reaction SiH3CH3* → CH3* + SiH3* on Co/Si-terminated CoSi(100) precovered with 0.6 iPr-dad per nm², 1.56 nm² cell, iPr-dad: 1,4-diisopropyl-1,4-diazabutadiene
functional: optB88-vdW//rev-vdW-DF2
remark: not checked against measurements; an adsorbed state may be short-lived; it may split as it lands
surface reaction energy ΔE, each adsorbate in its own cell: -0.09 eV

the transition state of the gas-phase protolysis WOCl3F + HF → WOCl2F2 + HCl, singlet path
functional: ωB97X-D3(BJ)
breaking W–Cl bond length: 2.62 Å
W–Cl Mayer BO (bond being broken): 0.53
breaking H–F bond length: 1.12 Å
H–F Mayer BO (bond being broken): 0.50
r_W–F (forming bond): 2.12 Å
Mayer's bond order for the nascent tungsten-fluorine bond: 0.45

hydroxylated α-cristobalite SiO2(101) (single silanols, 4.9 OH/nm²), band of the Si-O stretch of O bonded to In and Si (one mode per cell) at the reacting site after the step In-O-H* + HfCl4 → In-O-HfCl3* + HCl (earlier: InMe3 binds at O-H and loses Me as CH4, then H2O replaces the grafted group's Me with OH, releasing CH4 (twice)), computational cell 1.6 nm² in area
functional: rev-vdW-DF2
remark: the product may have lower forms
average interatomic distance in the bonds that stretch: 1.604 Å

substrate-free 1L 2H-WS2 with one Ga adatom
functional: rev-vdW-DF2
remark: depends on the cell's size; not checked against measurements
binding energy of the free neutral atom to the sheet (positive if bound): 1.08 eV

nickel monoaluminide (NiAl) (#221), tungsten atoms randomly occupying aluminum lattice sites, Al-site fraction 12%, overall site fraction 6.1/100
functional: r²SCAN on PBEsol geometries
approx. Ni share of PDOS(E_F): 78 %
approx. Al share of PDOS(E_F): 5 %
approx. W share of PDOS(E_F): 17 %

calcium fluoride (CaF2) (#225), gallium interstitial migration, path: the lowest for long-range travel, charge +1
functional: HSE06
remark: a rival form or path lies close; not checked against measurements
lowest eigenvalue of the saddle-point elastic dipole tensor relative to the orientation-averaged ground state (positive for lattice expansion): 1.1 eV
ΔP_2 (ΔP_1 ≤ ΔP_2 ≤ ΔP_3), principal values of the saddle-point elastic dipole minus the orientation-averaged ground-state dipole, positive = expansive: 6.7 eV
ΔP_max, largest principal elastic dipole of the transition state after subtracting the orientation-averaged ground-state dipole (positive for dilatation of the crystal): 10.5 eV

cubic diamond (carbon), carbon interstitial paired with a carbon interstitial, charge 0, C1 symmetry, local vibrational mode: the 5th highest of 5 found about its light atoms, mostly of atoms other than the defect's C and C
functional: r2SCAN
remark: the defect has a further local mode, which wasn't calculated
mode kinetic energy fraction on the 3rd-largest contributor of 3 nearby C atoms: 0.07

Ge(111) with one F on each top Ge atom, etch step (*Ge)GeF3 + Br2(g) → *GeBr + GeBrF3(g) (Br2 breaking the last Ge-Ge back bond; once the site has reacted with 2 F2), periodic surface cell, 1.25 nm² in area
functional: HSE06-D3(BJ)//r²SCAN+rVV10
remark: not checked against measurements; an adsorbed atom starts beneath the surface
initial-state adsorption energy E_ads (negative values indicate binding): -0.27 eV
energy of reaction between the separated reactants and the separated products: -1.78 eV